First-principles data

Calculations on ScAlN2 (P-6m2) with DFT-PBE (remark: doubtful: it includes the strain energy of another functional's geometry) yield a formation energy of -1.4 eV/atom.